Crystal & Case & Functional & Remark & IP − IP_bare (each from the bulk valence band edge and averaged over both faces) [eV] \\
\hline
polar o-phase (Pca21) HfO$_2$ (011) film with 8 layers of metal ions and vacuum on both sides & polar axis c, with 2 H2O taken up on each face per 37 Å² cell & r2SCAN+rVV10 & not checked against measurements; the bare film is only metastable; sensitive to the arrangement of H & -0.44 \\
free-standing (110) slab of tetragonal (P42/nmc) Hf$_{0.5}$Zr$_{0.5}$O$_2$ with 6 cation layers & indexed on a 3.6 × 3.6 × 5.2 Å cell, Hf and Zr in alternate planes, with 1 H2O taken up on each face per 26 Å² cell & r2SCAN+rVV10 & not checked against measurements; the bare film is only metastable; it may have no barrier to the lower form; sensitive to the arrangement of H; only metastable & -0.98 \\
4-cation-layer rutile (P42/mnm) GeO$_2$(110) slab in vacuum & 2×1 cell, with 2 HF taken up on each face per 36 Å² cell & one-shot HSE06 on r2SCAN+rVV10 orbitals and geometries & not checked against measurements; sensitive to the arrangement of H & -0.38 \\
polar o-phase (Pca21) ZrO$_2$ (111) film with 5 layers of metal ions and vacuum on both sides & polar axis c, with 4 H2O taken up on each face per 46 Å² cell & one-shot HSE06 on r2SCAN+rVV10 orbitals and geometries & not checked against measurements; some molecules are loosely bound and turn easily; sensitive to the arrangement of H & -1.64 \\